harmonic transition-state theory on RPBE//rev-vdW-DF2 gives splitting of CHCCCHCHC* into CCHCHC* and CHC* on the (211) face of rhodium with preadsorbed oxygen at 5.6 × 10¹⁴ cm⁻² (1.07 nm² cell) (remark: the layer rearranges into a higher form than its reference, and a lower one may exist; the search may have missed a lower arrangement of the layer) a log10 of the forward rate constant in s⁻¹ (200 °C) of 2.9, a log10 of the forward rate constant in s⁻¹ (300 °C) of 4.7, a log10 of the forward rate constant in s⁻¹ (400 °C) of 6.1 and a log10 of the backward rate constant in s⁻¹ (300 °C, per site at unit coverages) of -0.3.